DFT results

At the r²SCAN level, BaCu3S3 (Pm-3n) shows an absorption of a small sphere in water (400 to 700 nm) of 2.5 μm²/μm³ and an absorption of a small sphere in water (700 to 1350 nm) of 18 μm²/μm³.
At the r²SCAN level, Rh2PtSn (P4/mmm) shows an absorption of a small sphere in water (400 to 700 nm) of 11 μm²/μm³ and an absorption of a small sphere in water (700 to 1350 nm) of 3.4 μm²/μm³.